DFT results

We ran RPBE on r2SCAN geometries on a lattice N atom given an initial recoil energy in Si₃N₄ (β-Si₃N₄-type cell of 182 atoms at 0 K, single simulation with 17.2 eV transferred to an atom on a triad axis and bound to 3 Si atoms, momentum transfer ∥ [0.03 -0.27 0.24 1], 41° from the direction toward a bonded atom, along a line at a perpendicular distance of 0.9 Å from the N atom 2.7 Å in front) (remark: not checked against measurements) and found that its stored defect energy after relaxation is 7.90 eV.
We ran PBEsol on r2SCAN geometries on a lattice Si atom given an initial recoil energy in ordered Si₀.₅Ge₀.₅ in No. 216 (E_PKA = 20.6 eV, one run, T = 0 K, 144 atoms, CN = 4 (Ge), initial velocity ≈3° off [110] and 38° off the PKA→bonded neighbor vector, impact parameter b = 0.2 Å to Si 3.9 Å ahead) (remark: not checked against measurements) and found that its stored defect energy after relaxation is 5.36 eV.